DFT results

elementary step Ru(CH3)Cl3* → RuCl3* + CH3* on RuAl(110) with mixed Al/Ru termination by r2SCAN+rVV10//rev-vdW-DF2 (remark: the same calculation in rev-vdW-DF2 missed its lab check; the slab's lower magnetic state isn't used) => activation barrier from the adsorbed reactant 0.73 eV
gas-phase reaction of IrH(PF3)3 with CH4 giving the oxidative-addition product IrH2(CH3)(PF3)3 by ωB97M-V//ωB97X-D3(BJ) (remark: this method missed its lab check on activation energies) => activation enthalpy at 298 K (from separated reactants, singlet path) 44.5 kJ/mol
α-Al2O3(0001) bearing 15.3 bridging OH per nm² (hydroxylated), reaction O-H* + Al(acac)3 → O-Al(acac)2* + Hacac (first ligand exchange), cell area 1.37 nm² by rev-vdW-DF2//r2SCAN+rVV10 (remark: not checked against measurements; other bonds change too) => reaction energy (from the separated reactants to the separated products) 0.06 eV, reaction energy (from the separated reactants to the adsorbed products, before desorption) -0.40 eV, desorption energy of the gaseous product 0.47 eV
the reaction TaF* → Ta* + F* on Si-terminated TaSi2(10-12) precovered with 2.6 SiCl per nm², 1.53 nm² cell by RPBE//rev-vdW-DF2 => activation barrier from the adsorbed reactant 1.69 eV, reverse activation barrier from the separately adsorbed products 0.28 eV, energy of the transition state less that on the clean surface, both relative to the gas -0.01 eV
monoclinic hafnium oxide in P21/c, #14, Ti_{Hf}-Zr_{Hf} associate, charge +1, spin 1/2, about C1 symmetry, nucleus: Hf with 7 O at 2.03 to 2.27 Å, 2.27 Å from the atom with the most spin by DFT-HSE06 => net spin on the atom (in its Voronoi cell) -0.010 electrons, net p spin on the atom (in its PAW sphere) -0.001 electrons, net d spin on the atom (in its PAW sphere) -0.010 electrons
Cu substituting for Ni at the coincidence interface of NiAl(110) with two sheets of graphene, solute coverage of one atom per 1.04 nm², surface unit cells matched 9:20, relative rotation 30°, 0.8% and -1.2% strain on graphene by rev-vdW-DF2 (remark: the same calculation in r2SCAN missed its lab check; an idealized interface, with no sites tried inside the graphene) => Rice-Wang change in the work of separation per solute atom (negative if embrittling) (solute on the NiAl fracture surface) 0.00 eV
(Mg, Si) co-doped layered hexagonal AlN with 16.7% Mg and 16.7% Si on the cation sites, layers held flat, epitaxial constraint: wurtzite-phase (0001), biaxial strain +2%, single quasirandom configuration, Al32Mg8Si8N48 by r2SCAN+rVV10 (remark: not checked against measurements) => energy relative to the wurtzite film 299.2 meV per formula unit
clean Cu(111), surface Cu atom (bonded to 9 Cu, and to 2 C of the adsorbate; 0.2 Å above the adsorbate-free surface's top heavy atom) beside the adsorbed product of the step Et* → CH2=CH2* + H* (earlier: Et is adsorbed alone), coverage 1.14 × 10¹⁴ cm⁻² by RPBE ΔSCF on r2SCAN+rVV10 geometries (remark: the product may have lower forms) => core-level Cu 2p3/2 binding energy (from the Fermi level, calibrated to one measured line) 932.99 eV, core-level Cu 2p3/2 binding-energy shift (relative to the substrate's own line) 0.18 eV
surface reaction RhCl(PF3)_ads → RhCl_ads + PF3_ads over Rh(100) by RPBE//rev-vdW-DF2 (remark: this method puts whole depositions too far uphill) => reaction energy (each species adsorbed separately) -0.28 eV
reaction Zr(MeCp)* + H* → Zr* + MeCpH* on Al-terminated D023-ZrAl3(110), MeCpH: 1-methylcyclopentadiene by optB88-vdW//rev-vdW-DF2 (remark: this method puts whole depositions too far uphill) => reaction energy (each species adsorbed separately) 2.23 eV
cluster of 4 In atoms on adsorbate-free Si(100) in the p(2×2) buckled-dimer reconstruction, lowest-energy flat-lying configuration by r2SCAN+rVV10 (remark: the flat form isn't level) => shortest In-In distance within the cluster 2.91 Å, shortest distance to a surface Si atom 2.66 Å, net Bader charge on the cluster 1.15 e, net Hirshfeld spin moment on the cluster 0.0 μB, adhesion energy against the free cluster frozen in this shape (positive if bound) 7.78 eV
cobalt (Co) in P63/mmc, #194, isolated [0001] nanowire with a diameter of 1.34 nm, made, longitudinal transport at 300 K, 54 atoms per period by RPBE on rescaled PBEsol geometries (remark: not checked against measurements; a lower magnetic state may have been missed; the k-mesh may miscount a channel) => ballistic conductance (Fermi level shifted by -0.2 eV) 14.8 G₀, ballistic conductance (Fermi level shifted by -0.1 eV) 15.9 G₀, ballistic conductance (Fermi level shifted by +0.1 eV) 18.3 G₀, ballistic conductance (Fermi level shifted by +0.2 eV) 18.9 G₀